Compound & Case & Functional & Remark & Result \\
\hline
sublimation Al3(C4H9O)3Cl6(s) → Al3(C4H9O)3Cl6(g) (C4H9O has SMILES CCCC[O-]) & ordered model of a disordered molecular solid, P-1 symmetry, primitive-cell Z = 4 & PBE0-D4//rev-vdW-DF2 & the same calculation in rev-vdW-DF2 missed its lab check on differences between like compounds & ΔE_sub (static, no vibrations) 135.8 kJ/mol; molar enthalpy of sublimation at T = 298 K, taken as the electronic sublimation energy minus 2RT 130.9 kJ/mol; van der Waals (D4) contribution to the static-lattice sublimation energy 141.6 kJ/mol \\
sublimation 1/2 Ga2(mmp)2Cl4(s) → GaC5Cl2H11O2(g) & molecular crystal, space group P21/c, Z = 2 in the primitive cell & PBE0-D4//rev-vdW-DF2 & the same calculation in rev-vdW-DF2 missed its lab check on differences between like compounds & ΔE_sub (static, no vibrations) 152.1 kJ/mol; subl. enthalpy (298 K) 146.3 kJ/mol \\
the sublimation 1/2 Al2(C4H7O3)2(Me)4(s) → AlC6H13O3(g) (C4H7O3 has SMILES COC(=O)C(C)[O-]) & molecular crystal, space group P21/c, 2 formula units per primitive cell, hypothetical packing copied from the Ga analogue & r2SCAN-D4//rev-vdW-DF2 & the same calculation in rev-vdW-DF2 missed its lab check on differences between like compounds & ΔE_sub (static, no vibrations) 141.8 kJ/mol; subl. enthalpy (298 K) 134.6 kJ/mol \\
the sublimation Cu2(C15H28N3)2(s) → Cu2(C15H28N3)2(g) (C15H28N3 has SMILES CN(C)C(=NC1CCCCC1)[N-]C1CCCCC1) & molecular crystal, space group P-1, 2 formula units per primitive cell & PBE0-D4//rev-vdW-DF2 & the same calculation in rev-vdW-DF2 missed its lab check on differences between like compounds & ΔE_sub (static, no vibrations) 162.1 kJ/mol; molar enthalpy of sublimation at T = 298 K, taken as the electronic sublimation energy minus 2RT 157.2 kJ/mol; van der Waals (D4) contribution to the static-lattice sublimation energy 200.0 kJ/mol \\